First-principles data

non-crystalline In-Zn oxide of metal composition In:Zn = 1:1, O atom (bonded to 1 In and 3 Zn; 3.06 Å from the defect) at an O vacancy (charge 0; the missing O was bonded to 3 In; nearest metals In at 2.0 Å, In at 2.3 Å, In at 2.6 Å, Zn at 3.2 Å and Zn at 3.3 Å); r2SCAN (remark: not checked against measurements; a learned potential made the glass; it may ionize in a larger cell; with the core hole its sign may differ); initial-state O 1s binding-energy shift (relative to its element's mean in the defect-free film): 0.13 eV; initial-state O 1s binding-energy shift (relative to the same atom without the defect): 0.35 eV
amorphous In-Ga-Zn oxide (In:Ga:Zn = 3:1:2), O atom (bonded to 3 In; 3.45 Å from the defect) at interstitial H (charge -1; as a hydroxyl; nearest metals Ga at 2.3 Å, Zn at 2.6 Å, In at 2.7 Å, Ga at 2.8 Å and In at 2.8 Å); r2SCAN (remark: not checked against measurements; a learned potential made the glass; it may ionize in a larger cell; metals trap two of the electrons, and in HSE06 such forms are almost never as stable as charge +1; without the cell's charged background, about 0.2 eV higher per unit of positive charge; with the core hole its sign may differ); initial-state O 1s binding-energy shift (relative to its element's mean in the defect-free film): -0.25 eV; initial-state O 1s binding-energy shift (relative to the same atom without the defect): 0.10 eV
amorphous Ga-Zn oxide (Ga:Zn = 5:1), O atom (bonded to 3 Ga; 3.55 Å from the defect) at interstitial H (charge -1; as H on metal; nearest metals Ga at 1.7 Å, Ga at 1.8 Å, Ga at 2.8 Å, Ga at 3.0 Å and Ga at 3.6 Å); r2SCAN (remark: not checked against measurements; a learned potential made the glass; usually not the lowest form at this charge; includes a lasting rearrangement of the glass; without the cell's charged background, about 0.2 eV higher per unit of positive charge; with the core hole its sign may differ); initial-state O 1s binding-energy shift (relative to its element's mean in the defect-free film): -0.84 eV; initial-state O 1s binding-energy shift (relative to the same atom without the defect): -0.20 eV
non-crystalline Ga-Zn oxide of metal composition Ga:Zn = 2:1, O atom (bonded to 2 Ga and 1 Zn; 2.82 Å from the defect) at interstitial H (charge -1; as a hydroxyl; nearest metals Ga at 2.5 Å, Ga at 2.5 Å, Ga at 2.6 Å, Ga at 3.0 Å and Ga at 3.1 Å); r2SCAN (remark: not checked against measurements; a learned potential made the glass; metals trap two of the electrons; includes a lasting rearrangement of the glass; without the cell's charged background, about 0.2 eV higher per unit of positive charge; with the core hole its sign may differ); initial-state O 1s binding-energy shift (relative to its element's mean in the defect-free film): -0.18 eV; initial-state O 1s binding-energy shift (relative to the same atom without the defect): -0.28 eV
non-crystalline In-Zn oxide of metal composition In:Zn = 2:1, O atom (neighbours In at 2.06 Å (which has 5 O), In at 2.17 Å (6 O), In at 2.20 Å (5 O), In at 2.27 Å (5 O); 2.39 Å from the defect) at an O vacancy holding one H (charge +1; as H on metal; the missing O was bonded to 4 In; nearest metals In at 1.9 Å, In at 2.1 Å, In at 2.4 Å, In at 2.6 Å and In at 3.3 Å); r2SCAN (remark: not checked against measurements; a learned potential made the glass; without the cell's charged background, about 0.2 eV higher per unit of positive charge; with the core hole its sign may differ); initial-state O 1s binding-energy shift (relative to its element's mean in the defect-free film): 0.42 eV; initial-state O 1s binding-energy shift (relative to the same atom without the defect): 0.44 eV
amorphous In-Ga-Zn oxide (In:Ga:Zn = 2:3:1), O atom (bonded to 3 In and 1 Zn; 3.32 Å from the defect) at an O vacancy holding one H (charge +1; as H on metal; the missing O was bonded to 3 In; nearest metals In at 2.0 Å, In at 2.1 Å, In at 2.4 Å, Ga at 3.1 Å and Zn at 3.3 Å); r2SCAN (remark: not checked against measurements; a learned potential made the glass; without the cell's charged background, about 0.2 eV higher per unit of positive charge; with the core hole its sign may differ); initial-state O 1s binding-energy shift (relative to its element's mean in the defect-free film): 0.18 eV; initial-state O 1s binding-energy shift (relative to the same atom without the defect): 0.12 eV
amorphous indium gallium zinc oxide with an atomic ratio of In:Ga:Zn = 1:3:6, O atom (bonded to 1 In and 3 Zn; 2.76 Å from the defect) at interstitial H (charge +1; as a hydroxyl; nearest metals Zn at 2.4 Å, Zn at 2.4 Å, Zn at 2.5 Å, In at 2.8 Å and Ga at 2.8 Å); r2SCAN (remark: not checked against measurements; a learned potential made the glass; includes a lasting rearrangement of the glass; without the cell's charged background, about 0.2 eV higher per unit of positive charge; with the core hole its sign may differ); initial-state O 1s binding-energy shift (relative to its element's mean in the defect-free film): 0.09 eV; initial-state O 1s binding-energy shift (relative to the same atom without the defect): 0.39 eV
amorphous indium gallium zinc oxide with an atomic ratio of In:Ga:Zn = 2:1:1, O atom (bonded to 4 In; 2.72 Å from the defect) at an O vacancy holding one H (charge +1; as H on metal; the missing O was bonded to 3 In; nearest metals In at 1.9 Å, In at 2.1 Å, In at 2.3 Å, In at 3.1 Å and Ga at 3.3 Å); r2SCAN (remark: not checked against measurements; a learned potential made the glass; without the cell's charged background, about 0.2 eV higher per unit of positive charge; with the core hole its sign may differ); initial-state O 1s binding-energy shift (relative to its element's mean in the defect-free film): -0.07 eV; initial-state O 1s binding-energy shift (relative to the same atom without the defect): 0.17 eV